DFT results

- non-crystalline Si3N4 with 4.3 surface NH2 and 4.3 surface NH per square nanometer, reaction N-H* + ZrCl4 → N-ZrCl3* + HCl, 1.16 nm² supercell, gas pressure 10 Pa: transition-state theory on HSE06-D3(BJ)//r2SCAN+rVV10 (remark: r2SCAN+rVV10 missed its lab check on sticking probabilities; an unconfirmed saddle; its edge-sharing tetrahedra may be unusually reactive; one patch of a glass that a learned potential made; the slab has a lower form; with estimated vibrations) log10 of the net rate per site in s⁻¹, ignoring competing reactions (150 °C) -0.7, log10 of the net rate per site in s⁻¹, ignoring competing reactions (250 °C) 2.1, log10 of the net rate per site in s⁻¹, ignoring competing reactions (350 °C) 3.6, log10 of the net rate per site in s⁻¹, ignoring competing reactions (450 °C) 4.1
- clean ruthenium (0001) surface, reaction Si(nPr)(OMe)3 → C6H15O3Si* + H* (by C-H scission; Si(nPr)(OMe)3 = trimethoxy(propyl)silane), 1.01 nm² supercell, gas pressure 10 Pa: transition-state theory on r2SCAN+rVV10 (remark: this method missed its lab check on sticking probabilities; assumes that the H is carried off; with estimated vibrations) log10 of the net rate per site in s⁻¹, ignoring competing reactions (150 °C) 4.3, log10 of the net rate per site in s⁻¹, ignoring competing reactions (250 °C) 4.3, log10 of the net rate per site in s⁻¹, ignoring competing reactions (350 °C) 4.2, log10 of the net rate per site in s⁻¹, ignoring competing reactions (450 °C) 4.1
- amorphous SiO2 film surface with an areal OH density of 4.1/nm², reaction O-H* + MoO2Br2 → O-MoO2Br* + HBr at a full inhibitor layer of bis(dimethylamino)dimethylsilane (bound by SiMe2(NMe2)2 + H* → SiC4H12N* + C2H7N; 2.1 per nm²), 1.45 nm² supercell, gas pressure 10 Pa: transition-state theory on r2SCAN+rVV10 (remark: not checked against measurements; an unconfirmed saddle; one patch of a glass that a learned potential made; the slab has a lower form; with estimated vibrations) log10 of the net rate per site in s⁻¹, ignoring competing reactions (250 °C) -0.3, log10 of the net rate per site in s⁻¹, ignoring competing reactions (400 °C) -0.5, log10 of the net rate per site in s⁻¹, ignoring competing reactions (550 °C) -0.6
- TiN (100), bare, reaction HfI4 → HfI3* + I*, 1.16 nm² supercell, gas pressure 10 Pa: transition-state theory on r2SCAN+rVV10 (remark: this method missed its lab check on sticking probabilities; the product can fall back, so it assumes a further step that takes 1 s) log10 of the net rate per site in s⁻¹, ignoring competing reactions (150 °C) -11.1, log10 of the net rate per site in s⁻¹, ignoring competing reactions (250 °C) -8.9, log10 of the net rate per site in s⁻¹, ignoring competing reactions (350 °C) -7.3, log10 of the net rate per site in s⁻¹, ignoring competing reactions (450 °C) -6.2
- clean platinum (111) surface, reaction [C2H3O2]* + MoCl5 → Cl* + [C2H3O2]MoCl4* at a full inhibitor layer of acetic acid (bound by AcOH → C2H3O2* + ½ H2; 7.2 per nm²), 1.67 nm² supercell, gas pressure 10 Pa: transition-state theory on rev-vdW-DF2//r2SCAN+rVV10 (remark: not checked against measurements; a product has no bond to the surface, and might desorb; an unconfirmed saddle; each molecule is taken to wait as the bound ion; the adsorbed precursor is ionized, so this holds only at about one per cell; with estimated vibrations) log10 of the net rate per site in s⁻¹, ignoring competing reactions (250 °C) -17.7, log10 of the net rate per site in s⁻¹, ignoring competing reactions (400 °C) -14.0, log10 of the net rate per site in s⁻¹, ignoring competing reactions (550 °C) -11.6
- amorphous HfO2 film surface with an areal OH density of 6.7/nm², reaction [CH3S]* + HfCp(NMe2)3 → NMe2* + [CH3S]Hf(C5H5)(NMe2)2 (HfCp(NMe2)3 = (cyclopentadienyl)tris(dimethylamido)hafnium) at a full inhibitor layer of methanethiol (bound by MeSH + OH* → CH3S* + H2O; 3.3 per nm²), less one molecule per cell,, 1.19 nm² supercell, gas pressure 10 Pa: transition-state theory on HSE06-D3(BJ)//r2SCAN+rVV10 (remark: not checked against measurements; one patch of a glass that a learned potential made; with estimated vibrations) log10 of the net rate per site in s⁻¹, ignoring competing reactions (150 °C) -5.7, log10 of the net rate per site in s⁻¹, ignoring competing reactions (250 °C) -4.2, log10 of the net rate per site in s⁻¹, ignoring competing reactions (350 °C) -4.3
- clean molybdenum (110) surface, reaction [C5H7O2]* + MoCp2H2 → H* + [C5H7O2]MoH(C5H5)2* (MoCp2H2 = bis(cyclopentadienyl)dihydridomolybdenum) at a full inhibitor layer of acetylacetone (enol) (bound by Hacac → C5H7O2* + ½ H2; 3.3 per nm²), less one molecule per cell,, 1.54 nm² supercell, gas pressure 10 Pa: transition-state theory on r2SCAN+rVV10 (remark: not checked against measurements; from a constrained structure, not a true saddle; the final products' energy is unknown; with estimated vibrations) log10 of the net rate per site in s⁻¹, ignoring competing reactions (150 °C) -51.4, log10 of the net rate per site in s⁻¹, ignoring competing reactions (250 °C) -41.8, log10 of the net rate per site in s⁻¹, ignoring competing reactions (350 °C) -35.3
- clean tungsten (110) surface, reaction Ru(tmm)(CO)3 → C7H5O3Ru* + H* (by C-H scission; Ru(tmm)(CO)3 = tricarbonyl(trimethylenemethane)ruthenium), 1.13 nm² supercell, gas pressure 10 Pa: transition-state theory on optB88-vdW//r2SCAN+rVV10 (remark: r2SCAN+rVV10 missed its lab check on sticking probabilities; the adsorbed molecule has a nearly broken bond) log10 of the net rate per site in s⁻¹, ignoring competing reactions (150 °C) 4.2, log10 of the net rate per site in s⁻¹, ignoring competing reactions (250 °C) 4.2, log10 of the net rate per site in s⁻¹, ignoring competing reactions (350 °C) 4.1, log10 of the net rate per site in s⁻¹, ignoring competing reactions (450 °C) 4.1
- amorphous Al2O3 film surface with an areal OH density of 7.2/nm², reaction [C4H10N]* + MoO2Cl2 → Cl* + [C4H10N]MoO2Cl at a full inhibitor layer of butylamine (bound by BuNH2 + OH* → C4H10N* + H2O; 3.6 per nm²), 1.11 nm² supercell, gas pressure 10 Pa: transition-state theory on HSE06-D3(BJ)//r2SCAN+rVV10 (remark: not checked against measurements; from a constrained structure, not a true saddle; one patch of a glass that a learned potential made; the separated products may be too high; the slab has a lower form; with estimated vibrations) log10 of the net rate per site in s⁻¹, ignoring competing reactions (250 °C) -5.0, log10 of the net rate per site in s⁻¹, ignoring competing reactions (400 °C) -4.1, log10 of the net rate per site in s⁻¹, ignoring competing reactions (550 °C) -3.4
- clean copper (111) surface, reaction HfCl4 → HfCl3* + Cl* at a full inhibitor layer of pivalic acid (bound by tBuCOOH → C5H9O2* + ½ H2; 3.4 per nm²), less one molecule per cell,, 1.48 nm² supercell, gas pressure 10 Pa: transition-state theory on rev-vdW-DF2//r2SCAN+rVV10 (remark: not checked against measurements; the inhibitors move aside, over an unknown barrier; the product can fall back, so it assumes a further step that takes 1 s; with estimated vibrations) log10 of the net rate per site in s⁻¹, ignoring competing reactions (150 °C) -0.8, log10 of the net rate per site in s⁻¹, ignoring competing reactions (250 °C) -0.5, log10 of the net rate per site in s⁻¹, ignoring competing reactions (350 °C) -0.3
- amorphous Ta2O5 film surface with an areal OH density of 4.7/nm², reaction O-H* + Hf(NMe2)4 → O-Hf(NMe2)3* + HNMe2 (Hf(NMe2)4 = tetrakis(dimethylamido)hafnium) at a full inhibitor layer of butylphosphonic acid (bound by BuPO3H2 + OH* → PC4H10O3* + H2O; 4.7 per nm²), less one molecule per cell,, 1.27 nm² supercell, gas pressure 10 Pa: transition-state theory on r2SCAN+rVV10 (remark: not checked against measurements; a lower path may exist; from a constrained structure, not a true saddle; one patch of a glass that a learned potential made; the final products' energy is unknown; the reference layer relaxed to a lower form; the slab has a lower form; with estimated vibrations) log10 of the net rate per site in s⁻¹, ignoring competing reactions (150 °C) -50.4, log10 of the net rate per site in s⁻¹, ignoring competing reactions (250 °C) -41.6, log10 of the net rate per site in s⁻¹, ignoring competing reactions (350 °C) -35.7
- amorphous TiO2 film surface with an areal OH density of 4.1/nm², reaction Si(nPr)(OMe)3 → Si(nPr)(OMe)2* + OMe* (Si(nPr)(OMe)3 = trimethoxy(propyl)silane), 1.46 nm² supercell, gas pressure 10 Pa: transition-state theory on ωB97M-V//r2SCAN+rVV10 (remark: r2SCAN+rVV10 missed its lab check on sticking probabilities; one patch of a glass that a learned potential made; the product can fall back, so it assumes a further step that takes 1 s) log10 of the net rate per site in s⁻¹, ignoring competing reactions (150 °C) 0.9, log10 of the net rate per site in s⁻¹, ignoring competing reactions (250 °C) -2.4, log10 of the net rate per site in s⁻¹, ignoring competing reactions (350 °C) -4.7, log10 of the net rate per site in s⁻¹, ignoring competing reactions (450 °C) -6.3